Calculated properties

| Crystal | System | Functional | Remark | Result |
|---|---|---|---|---|
| reaction Ru(Me-amd)* → Ru(CH3NC(CH3)NCH2)* + H* on Ru(10-11) | Me-amd: N,N'-dimethylacetamidinate | optB88-vdW//rev-vdW-DF2 | this method puts whole depositions too far uphill | reaction energy (each species adsorbed separately) -0.31 eV |
| HN(CH3)2* → N(CH3)2* + H* step on the Si-terminated IrSi(011) slab (axes b < a < c) | - | r2SCAN+rVV10//rev-vdW-DF2 | not checked against measurements | reaction energy (each species adsorbed separately) 0.17 eV |
| surface reaction SiH2I2(ads) → SiHI2(ads) + H(ads) on C49-TiSi2(021) with Si termination (lattice parameters a < c < b) | - | optB88-vdW//rev-vdW-DF2 | not checked against measurements; the surface itself rearranges | reaction energy (each species adsorbed separately) -1.08 eV |
| step TiCl2* + H* → TiCl* + HCl* on the Al-terminated γ-TiAl(110) surface | - | rev-vdW-DF2 | this method puts whole depositions too far uphill | reaction energy (each species adsorbed separately) 2.45 eV |
| scission of surface-bound CH3CO into surface-bound CH3 and CO on Ir(211) | - | RPBE//rev-vdW-DF2 | not checked against measurements | reaction energy (each species adsorbed separately) -0.86 eV |
| hydrogenated amorphous silicon carbonitride (SiCN:H) with 39% H (modelled as Si36N22C28H54) | reaction Si-C + H2S → Si-SH + H-C of one molecule with one Si-C bond, at one 1.85 Å bond picked as typical, with the attacked Si bonded to 1 H, 1 N and 2 C, and the leaving C to 1 H and 3 Si at angles of 106°, 110° and 116° to the bond | PBE0-D3(BJ) on r2SCAN+rVV10 geometries | the same calculation in r2SCAN+rVV10 missed its lab check on reaction energies; the glass is a bond-switching model | reaction energy (from the free gas and the empty glass, negative if favourable) 1.08 eV |
| MoO((CH3)3CN)* decomposition to MoO* and (CH3)3CN* over Mo(110) | - | rev-vdW-DF2 | this method puts whole depositions too far uphill; a ligand is bound by another atom than usual | reaction energy (each species adsorbed separately) 0.25 eV |
| *SiF3CH3 → *SiF2CH3 + *F on t-WSi2(112) (tetragonal phase, Si-terminated) | - | optB88-vdW//rev-vdW-DF2 | not checked against measurements | reaction energy (each species adsorbed separately) -0.83 eV |
| amorphous SiO2 surface bearing 4.1 OH groups per nm² | reaction O-H* + Hf(NMe2)4 → O-Hf(NMe2)3* + HNMe2 (Hf(NMe2)4 = tetrakis(dimethylamido)hafnium) at a full inhibitor layer of (3-aminopropyl)triethoxysilane (bound by APTES + H* → SiC7H18NO2* + C2H6O; 1.4 per nm²), less one molecule per cell,, 1.45 nm² cell | ωB97M-V//r2SCAN+rVV10 | not checked against measurements; one patch of a glass that a learned potential made; the slab has a lower form | reaction energy (from the separated reactants to the adsorbed products) -2.37 eV; reaction energy (from the separated reactants to the separated products) -1.85 eV |
| amorphous Si3N4 with surface densities of 4.3 NH2 and 4.3 NH per nm² | reaction N-H* + MoO2Cl2 → N-MoO2Cl* + HCl at a full inhibitor layer of trichloro(propyl)silane (bound by Si(nPr)Cl3 + H* → SiC3H7Cl2* + HCl; 2.6 per nm²), 1.16 nm² cell | r2SCAN+rVV10 | not checked against measurements; its edge-sharing tetrahedra may be unusually reactive; one patch of a glass that a learned potential made; the slab has a lower form | reaction energy (from the separated reactants to the separated products) 0.57 eV |
| reaction Co(EtCp)* + O* → Co(cyclo[C(CHCH3)CHCHCHCH])* + OH* on Co(0001) | - | optB88-vdW//rev-vdW-DF2 | this method puts whole depositions too far uphill | reaction energy (each species adsorbed separately) 0.64 eV |
| clean TiN(100) | reaction RuO4 → RuO3* + O* at a full inhibitor layer of HCOOH (bound by HCOOH → CHO2* + ½ H2; 5.6 per nm²), 1.78 nm² cell | optB88-vdW//r2SCAN+rVV10 | not checked against measurements; a product has no bond to the surface, and might desorb | reaction energy (from the separated reactants to the adsorbed products) -0.17 eV |
| PF2O(ads) → PFO(ads) + F(ads) on the Rh(111) surface | - | rev-vdW-DF2 | not checked against measurements | reaction energy (each species adsorbed separately) 0.55 eV |
| the reaction CuI* + B* → Cu* + BI* on Cu(111) | - | optB88-vdW//rev-vdW-DF2 | this method puts whole depositions too far uphill | reaction energy (each species adsorbed separately) -0.32 eV |
| model native oxide of Cu: Cu2O(100), bridging OH coverage 5.6 per nm² | reaction O-H* + Hf(NEtMe)4 → O-Hf(NEtMe)3* + HNEtMe (Hf(NEtMe)4 = tetrakis(ethylmethylamido)hafnium), 1.43 nm² cell | optB88-vdW//r2SCAN+rVV10 | not checked against measurements | reaction energy (from the separated reactants to the adsorbed products) -2.41 eV; reaction energy (from the separated reactants to the separated products) -1.82 eV; desorption energy of the gaseous product 0.59 eV |
| decomposition of adsorbed Ta((CH3)3CN) to an adsorbed Ta atom and adsorbed (CH3)3CN on the Al-terminated (110) surface of Al3Ta | - | optB88-vdW//rev-vdW-DF2 | this method puts whole depositions too far uphill | reaction energy (each species adsorbed separately) 0.69 eV |
| the reaction Al(CH3)2BrCl* → Al(CH3)2Cl* + Br* on Al/Sc-terminated Al3Sc(111) | - | rev-vdW-DF2 | this method puts whole depositions too far uphill | reaction energy (each species adsorbed separately) -0.42 eV |
| Si0.5Ge0.5(100)(2×1) with two H per dimer (one on each atom) | etch step (*Ge)2(*SiH)GeH + Br(g) → (*Ge)2(*SiH)Ge• + HBr(g) (Br• taking H), 1.22 nm² cell | rev-vdW-DF2//r2SCAN+rVV10 | not checked against measurements; one random arrangement of the alloy; without the halogen atom's spin-orbit coupling | reaction energy (from the separated reactants to the separated products) -0.88 eV; reaction energy (from the separated reactants to the adsorbed products, before desorption) -1.18 eV |
| a-WO3 with 4.1 OH/nm² (W native oxide model) | reaction O-H* + MoCl5 → O-MoCl4* + HCl at a full inhibitor layer of butanethiol (bound by BuSH + OH* → C4H9S* + H2O; 4.1 per nm²), less one molecule per cell,, 1.46 nm² cell | rev-vdW-DF2//r2SCAN+rVV10 | not checked against measurements; a structure isn't fully relaxed; one patch of a glass that a learned potential made | reaction energy (from the separated reactants to the separated products) 0.75 eV |
| B2* → 2 B* on the Al-terminated (110) surface of Al3Ti | - | r2SCAN+rVV10//rev-vdW-DF2 | not checked against measurements; the surface itself rearranges | reaction energy (each species adsorbed separately) 2.12 eV |
| fluorine-passivated α-Al2O3(0001) with 15.3 fluorine atoms per nm² | ligand transfer F* + BCl3 → Cl* + BFCl2, which hands Cl to a top Al atom (originally bonded to 3 O and 3 F; already with 1 Cl in place of as many F), 1.37 nm² cell | HSE06-D3(BJ)//r2SCAN+rVV10 | not checked against measurements; a surface atom is also pulled from its site | reaction energy (from the separated reactants to the adsorbed products, before desorption) 1.81 eV |
| COH* → CO* + H* on the Mo/N-terminated β-Mo2N(001) surface | - | rev-vdW-DF2 | not checked against measurements | reaction energy (each species adsorbed separately) -0.72 eV |
| Ta(CH3)3* decomposition to Ta(CH3)2* and CH3* over the N-terminated (10-11) facet of epsilon-TaN | - | r2SCAN+rVV10//rev-vdW-DF2 | this method puts whole depositions too far uphill | reaction energy (each species adsorbed separately) -0.45 eV |
| H-free amorphous silicon oxycarbide with 9 at.% C (Si42C10O64 model) | reaction Si-O + NH3 → Si-NH2 + H-O of one molecule with one Si-O bond, at one 1.67 Å bond picked for a low transition state, with the attacked Si bonded to 4 O, and the leaving O to 2 Si at an angle of 158° to the bond | r2SCAN on r2SCAN+rVV10 geometries | the same calculation in r2SCAN+rVV10 missed its lab check on reaction energies; the glass is a bond-switching model | reaction energy (from the free gas and the empty glass, negative if favourable) -0.54 eV |